Computed values

triclinic C18H11BrCl2N2O [P-1, No. 2] / r2SCAN+rVV10 / electron mass (at 17° from a) 1.6 m_e / electron mass (at 16° from [110]) 6.9 m_e / electron mass (at 10° from the normal to the ab plane) 19 m_e
RbCuCl3 [C2/c] / r2SCAN+U+rVV10 / mean Bader charge (Rb) 0.88 e / mean Bader charge (Cu) 1.01 e / mean Bader charge (Cl) -0.63 e
Ti2Pd6Cu [Fmmm] / r2SCAN meta-GGA / resistivity times mean free path along worst axis 31.3 ×10⁻¹⁶ Ω m²
monoclinic Ca8Ir2Cu [Cm, No. 8] / r2SCAN meta-GGA (remark: metallic, and in good metals electrons carry most of the heat) / bulk over shear modulus 2.22 / longitudinal sound speed 3.54 km/s / transverse sound speed 1.88 km/s / mean sound speed 2.10 km/s / Debye temperature 202 K / minimum lattice thermal conductivity 0.43 W/(m K)
rhombohedral Pt4AuZn10 [R-3m, No. 166] / r2SCAN meta-GGA / states at the Fermi level 0.27 per eV per atom
orthorhombic Ba2InZrTe5 [Cmc21, No. 36] / HSE06 hybrid DFT / calculated least direct gap 0.49 eV
hexagonal Ni6BAs2 [P-62m, No. 189] / r2SCAN meta-GGA / quadrupole coupling size (As) 45.3 MHz / highest NQR line (As) 22.7 MHz
KNpB12 [Fm-3m] / r2SCAN meta-GGA / plasma frequency 0.72 eV / rms Fermi velocity 2.54 ×10⁵ m/s / resistivity times mean free path 282 ×10⁻¹⁶ Ω m²
monoclinic Hf3Zn2Al4 [C2/m, No. 12] / r2SCAN meta-GGA / elastic constant (C44) 99.9 GPa / elastic constant (C55) 73.3 GPa / elastic constant (C66) 95.1 GPa / elastic constant (C15) -2.8 GPa / elastic constant (C25) 6.6 GPa / elastic constant (C35) -15.6 GPa
Sr5IrAg [C2/c] / r2SCAN meta-GGA / volume 44.2 Å³/atom
orthorhombic PbNb2F11 [Ibam, No. 72] / r2SCAN meta-GGA / electrons per atom (filled shells, F 2p) 5.5 / band centre from the Fermi level (filled shells, F 2p) -6.69 eV
tetragonal TaRh4Zn3 [P4/mmm, No. 123] / r2SCAN meta-GGA / resistivity times mean free path along worst axis 27.2 ×10⁻¹⁶ Ω m²
monoclinic Al2Se5 [C2/m, No. 12] / r2SCAN + SOC / valence spin splitting 0.00 meV / valence spin splitting coefficient α 0.00 eV Å / conduction spin splitting 0.00 meV / conduction spin splitting coefficient α 0.00 eV Å
UNi2SiC [Cmcm] / r2SCAN meta-GGA / band centre from the Fermi level (filled shells, Si 3p) -3.83 eV / electrons per atom (filled shells, C 2p) 3.1 / band centre from the Fermi level (filled shells, C 2p) -3.30 eV
orthorhombic Bi4NbO8Br [Pbcn, No. 60] / r2SCAN meta-GGA / electrons per atom (filled shells, Bi 6s) 1.8 / band centre from the valence band top (filled shells, Bi 6s) -8.12 eV / electrons per atom (filled shells, Bi 6p) 1.4 / band centre from the valence band top (filled shells, Bi 6p) -3.35 eV / electrons per atom (filled shells, Nb 4d) 2.5 / band centre from the valence band top (filled shells, Nb 4d) -3.51 eV
orthorhombic Cs2Li2HfSe4 [C222, No. 21] / r2SCAN+rVV10 shifted to the HSE06 gap / onset of direct absorption at 1 per μm 3.98 eV / calculated onset above band gap 0.57 eV / onset of direct absorption at 10 per μm 4.15 eV / direct absorption at 589 nm 0.00 per μm / efficiency of an ideal solar cell 0.5 μm thick by direct absorption 0.2 %
monoclinic Zr5NbC6 [C2/m, No. 12] / r2SCAN meta-GGA / shear modulus 185 GPa / Young's modulus 444 GPa / Poisson ratio 0.20 / density 6.76 g/cm³ / hydrostatic bulk modulus 244 GPa / universal anisotropy index 0.01
La4AuAl12 [Im-3m] / r2SCAN meta-GGA / electrons per atom (filled shells, Al 3p) 2.0 / band centre from the Fermi level (filled shells, Al 3p) -3.13 eV
rhombohedral TlMnSe2 [R-3m, No. 166] / r2SCAN meta-GGA / site moments (Mn) 4.05 μB / site moments (Se) -0.12 μB
orthorhombic SrCoZn [Imma, No. 74] / r2SCAN meta-GGA / mean Bader basin volume (Sr) 18.4 Å³ / mean Bader basin volume (Co) 20.6 Å³ / mean Bader basin volume (Zn) 20.7 Å³
rhombohedral SrHfCl6 [R-3, No. 148] / r2SCAN+rVV10 / electron mass (in the ab plane) 2.9 m_e / electron mass (along c) 3.9 m_e
cubic Ba2NiTeO6 [Fm-3m, No. 225] / r2SCAN+U shifted to the HSE06 gap / refractive index at long wavelengths 2.01 / electronic permittivity 4.02 / refractive index at 589 nm 2.05 / Abbe number 31 / onset of direct absorption at 1 per μm 3.89 eV / calculated onset above band gap 0.55 eV
monoclinic LiNbO3 [C2/m, No. 12] / r2SCAN meta-GGA (remark: elastically unstable) / density 4.07 g/cm³; vs expt.: LiNbO3 (R3c): density = 4.647 g/cm³
Cs2MgSn [Cmcm] / HSE06 hybrid DFT / calculated band gap 0.69 eV
tetragonal Hf2Zn2Al [P4/mbm, No. 127] / r2SCAN meta-GGA / colour CIELAB (L*) 78 / colour CIELAB (a*) 2 / colour CIELAB (b*) -1 / colour CIELAB (C*) 2
KCuF3 [P4/mbm] / r2SCAN meta-GGA / shear modulus 32.1 GPa / Young's modulus 82.3 GPa / Poisson ratio 0.28 / density 4.00 g/cm³ / hydrostatic bulk modulus 60.6 GPa / universal anisotropy index 0.24
tetragonal ZrVRh6 [P4/mmm, No. 123] / r2SCAN meta-GGA / interband ε2 (0.5 eV) 43 / interband ε2 (0.75 eV) 49 / interband ε2 (1 eV) 59 / interband ε2 (1.25 eV) 55 / interband ε2 (1.5 eV) 60 / interband ε2 (2 eV) 41
tetragonal V5B2As [I4/mcm, No. 140] / r2SCAN meta-GGA / interband ε2 (0.5 eV) 76 / interband ε2 (0.75 eV) 58 / interband ε2 (1 eV) 40 / interband ε2 (1.25 eV) 32 / interband ε2 (1.5 eV) 29 / interband ε2 (2 eV) 23
Ba3BiAs [Cmmm] / HSE06 hybrid DFT / calculated band gap 0.12 eV
tetragonal Li2MnPaSe4 [I-4m2, No. 119] / r2SCAN meta-GGA / formation energy -1.36 eV/atom
tetragonal K2FeF4 [I4/mmm, No. 139] / r2SCAN+U / mean electron effective mass 0.56 m_e
tetragonal Mg3HfIn4 [I4/mmm, No. 139] / r2SCAN meta-GGA / mean Bader charge (Mg) 1.48 e / mean Bader charge (Hf) 0.67 e / mean Bader charge (In) -1.27 e